| Compound | Symmetry | Case | Functional | Remark | Result |
|---|---|---|---|---|---|
| calcium zirconium platinum oxide Ca2ZrPtO6 | C2/m, no. 12 | - | PET-OMat-S (machine-learned potential) | - | bulk modulus 136 GPa |
| lithium silver fluoride Li4AgF5 | I4/mmm, no. 139 | - | PET-MAD-S 1.6 (machine-learned potential) | without LO-TO splitting | highest Γ-point phonon frequency 622 cm⁻¹ |
| CdGe2ZnO4 | P4mm, no. 99 | at 3 GPa | rev-vdW-DF2 | - | lattice constant a 3.890 Å; cell length c 14.19 Å; calculated density 5.987 g/cm^3; nearest-neighbor distance averaged over all atoms 2.107 Å |
| Si2CGe | P3m1, no. 156 | (0001) biaxial strain, ε = +1% | PW91 | - | density of electronic states g(E) within roughly 0.2 eV on either side of the Fermi level 0.127 states/eV per atom |
| Mn2Ir3Pt3B2 | P4mm | - | DFT (PBE) | - | calculated density 15.07 g/cm^3; nearest-neighbor distance averaged over all atoms 2.226 Å; lattice constant a 4.151 Å; cell length c 8.269 Å; avg. 1NN shell distance (Mn site) 3.020 Å |
| ordered Ga0.5Al0.5P | P-4m2, no. 115 | (001) biaxial strain, ε = +1% | MACE-MPA-0 (machine-learned potential) | - | cell volume per atom 21.0 Å3/atom |
| Ca3TbNiO6 | R-3c | - | PBE+U | - | cell volume per atom 12.8 Å3/atom |
| cadmium scandium tin oxide CdSc2SnO6 | P-6m2, no. 187 | at 3 GPa | DFT-LDA | - | cell volume per atom 12.4 Å3/atom |